Computed values

According to r2SCAN+D3(BJ), a P-for-S substitution in ZrSSe (space group C2/m, monoclinic) (1/12 substitution) has a substitutional energy of 2.83 eV. At the PBEsol level, a (001) slab of MnP-type zirconium monotelluride (space group Pnma, orthorhombic) (7.0-Å-thick slab) shows an electronic density of states near the Fermi level (within about 0.2 eV) of 0.852 states/eV per atom. At the LDA level, W2Se3S (space group Cm, monoclinic) shows a theoretical bandgap of 0.95 eV. According to SevenNet-0+D3(BJ) (machine-learned potential), ScYN2 (space group P4/mmm, tetragonal) has a lowest Γ-point phonon frequency excluding acoustic modes (imaginary reported as negative) of 190.2 cm⁻¹.